First-principles data

| crystal | space group | method | remark | formation energy [eV/atom] |
|---|---|---|---|---|
| tetragonal TaBAsO | P4/nmm, tetragonal | vdW-DF-cx | doubtful: it includes the strain energy of another functional's geometry | -0.3 |
| In2O2Te | I4/mmm | DFT-LDA | doubtful: it includes the strain energy of another functional's geometry | -1.1 |